DFT results

Compound; Symmetry; Case; Theory; Remark; Result
Li₂BiNbO₆; #38; -1.5% uniaxial strain parallel to [010]; DFT-PBE; -; "cell parameter a 5.896 angstrom; lattice parameter b 6.675 angstrom; unit-cell edge length c 7.769 angstrom; crystal density 4.473 g/cm3; average nearest-neighbor distance 1.945 angstrom; shortest bond length from Nb to its first coordination sphere 1.783 angstrom"
Sr2IrPdO6; I4/m; on the lattice of Sr2IrNiO6; revTPSS; -; "N(E) within ~0.2 eV of EF 0.451 states/eV per atom; spin polarisation in the vicinity of the Fermi level -55.78 %; highest spin moment of any atom 0.986 μ_B"
InCuO; #111; -; DFT-PBEsol; -; cell volume per atom 16.9 Å^3/atom
In₂PSb; #115; -; DFT (r2SCAN); -; "arithmetic mean of the Voigt and Reuss shear moduli 26.94 GPa; Young's modulus (Voigt–Reuss–Hill average) 69.22 GPa; C11 95.93 GPa; C12 23.56 GPa; C13 41.13 GPa; C33 78.14 GPa"
Ba₂ZnN₂; #139; -; PBEsol+D3; -; computed minimum direct band gap 0.421 eV
CsGe₃P₃; #26; -; r2SCAN+D3(BJ); -; computed minimum direct band gap 1.564 eV
HfMoN₂; #164; -; WC; -; computed E_gap 0.00 eV
Sr₂Cu₃O₄Br₂; #139; -1% uniaxial strain parallel to [001]; vdW-DF; -; total magnetic moment per atom 0.00 Bohr magnetons per atom
InBNP; #156; -; PET-OMat-S (machine-learned potential); -; heat of formation -0.16 eV atom⁻¹
Ti3SiS8; C2/m; -; GFN1-xTB (tight binding); without LO-TO splitting; highest Γ-point phonon frequency 454 cm-1
TiC; P63/mmc; -; PW91; -; N(E) within ~0.2 eV of EF 0.121 states/eV per atom
SnMoS₄; -; sheet; DFT-PBE; -; N(E) within ~0.2 eV of EF 0.390 states/eV per atom